DFT results

Crystal, Case, Functional, Remark, "Core-level C 1s binding-energy shift (relative to C bonded to 2 H, N and C in gaseous Hf(NEt2)4, a mean over 8 such atoms) [eV]"
α-cristobalite SiO2(101) with 4.9 single silanols per nm², "C atom (in C16H41HfN4; bonded to 2 H, N and C; one of 8 alike) of reacted Hf(NEt2)4 (turned into C16H41HfN4 (with H from the slab, on O)), coverage 0.61 per nm²", PBEsol ΔSCF on r2SCAN+rVV10 geometries, not checked against measurements; other products may be lower, -0.31